| compound | system | functional | remark | C_Q(¹¹⁵In) [MHz] |
|---|---|---|---|---|
| amorphous InGaZnO4 | In atom (bonded to 6 O; 3.56 Å from the defect) at interstitial H (charge -1; as a hydroxyl; nearest metals Ga at 2.4 Å, Zn at 2.7 Å, In at 2.7 Å, Ga at 2.9 Å and Ga at 3.0 Å) | HSE06 on r2SCAN geometries | such values missed their lab check, which had only other elements; a learned potential made the glass; metals trap two of the electrons, and in HSE06 such forms are almost never as stable as charge +1; includes a lasting rearrangement of the glass | 277 |